1. adsorbed WOCl₄ on bare Co(0001), coverage 1.19 per nm², intact: r2SCAN+rVV10 (remark: this method missed its lab check; partly dissociated, with a bond stretched by over 18%; at best metastable, as a reacted form is lower in r2SCAN+rVV10) ΔE_ads (negative means binding) -3.34 eV
2. H₂O on O/Ru(101̄5) at an O precoverage of 13.3 atoms/nm², 1.35 nm² cell: rev-vdW-DF2 (remark: this method missed its lab check on clean surfaces; the layer rearranges into a higher form than its reference, and a lower one may exist; the search may have missed a lower arrangement of the layer) binding energy to the surface (negative if bound) -0.60 eV, ΔΔE_ads vs. clean surface (positive = weaker binding) 0.24 eV
3. SiMe2(NMe2)2 adsorbed on W(110), with half a layer of O in threefold hollows (2×1), coverage 0.88 per nm², intact: vdW-DF2 (remark: not checked against measurements) ΔE_ads (negative means binding) -0.65 eV
4. 1,5-cyclooctadiene adsorbed on hydroxylated α-Al2O3(0001), with 15.3 bridging OH per nm², coverage 0.73 per nm², intact: ωB97M-V//r2SCAN+rVV10 (remark: not checked against measurements) ΔE_ads (negative means binding) -0.77 eV
5. SiMe2(NMe2)2 adsorbed on Si0.5Ge0.5(100)-(2×1), with one Cl on each dimer atom, coverage 0.82 per nm², intact: HSE06-D3//r2SCAN+rVV10 (remark: not checked against measurements; the gap nearly closes, so it's sensitive to the cell and method; one random arrangement of the alloy) ΔE_ads (negative means binding) -0.50 eV
6. SiMe3Cl adsorbed on amorphous InGaZnO4 with 6.9 OH per nm², coverage 0.86 per nm², intact: RPBE-D3//r2SCAN+rVV10 (remark: not checked against measurements; partly dissociated, with a bond stretched by over 18%; one small patch, and a learned potential made the glass; the surface is metastable, as it has a lower form; at best metastable, as a reacted form is lower in r2SCAN+rVV10) ΔE_ads (negative means binding) -0.52 eV
7. CH₂CHNH₂ on the Ni/Si-terminated NiSi(010) surface (b < a < c setting): optB88-vdW//rev-vdW-DF2 (remark: the same calculation in rev-vdW-DF2 missed its lab check) binding energy to the surface (negative if bound) -2.34 eV, formation energy relative to CH₄(g), NH₃(g) and H₂(g) 0.42 eV
8. iPrOH adsorbed on amorphous Si2N2O with 1.7 NH2, 3.4 OH and 3.4 NH per nm², coverage 0.85 per nm², intact: rev-vdW-DF2//r2SCAN+rVV10 (remark: not checked against measurements; one small patch, and a learned potential made the glass; the surface is metastable, as it has a lower form) ΔE_ads (negative means binding) -0.93 eV
9. atomic N adsorbed on hydroxylated bixbyite In2O3(111), with 3.4 bridging OH per nm², coverage 0.56 per nm²: HSE06-D3//r2SCAN+rVV10 (remark: not checked against measurements; the gap nearly closes, so it's sensitive to the cell and method; a bond of the surface opens) ΔE_ads (negative means binding) -2.21 eV, adsorption energy with respect to 1/2 N₂(g) 2.69 eV
10. RuCl₃* on mixed Ru/Si-terminated RuSi(110) (CsCl structure): r2SCAN+rVV10//rev-vdW-DF2 (remark: the same calculation in rev-vdW-DF2 missed its lab check) binding energy to the surface (negative if bound) -4.23 eV, formation energy, ΔE_form, using solid Ru, HCl gas and H₂ gas as references -1.88 eV
11. GaMe3 adsorbed on bare Ge(100), with buckled dimers (p(2×2)), coverage 0.78 per nm², intact: RPA+rSE@PBEsol//r2SCAN+rVV10 (remark: not checked against measurements; distant slab atoms move, so it may depend on the cell's size; at best metastable, as a reacted form is lower in r2SCAN+rVV10) ΔE_ads (negative means binding) -0.54 eV
12. CH3Cl adsorbed on Si-terminated hexagonal MoSi2(10-11): r2SCAN+rVV10//rev-vdW-DF2 (remark: the same calculation in rev-vdW-DF2 missed its lab check) binding energy to the surface (negative if bound) -0.37 eV, formation energy relative to CH₄(g), HCl(g) and H₂(g) 0.58 eV